First-principles data

alpha-quartz SiO2 (P3221), P on Si's site next to a vacancy of O, in its lowest form at each charge / DFT-HSE06 (remark: not checked against measurements) / transition level above valence band (0/-1): 6.07 eV
amorphous InGaZnO4 of low density (5.24 g/cm³), O atom (bonded to 1 Ga and 2 Zn at 1.82 to 2.07 Å), defect-free, quenched sample 6 / LAK on r2SCAN geometries (remark: such values missed their lab check; a learned potential made the glass) / quadrupole coupling C_Q of ¹⁷O: 4.12 MHz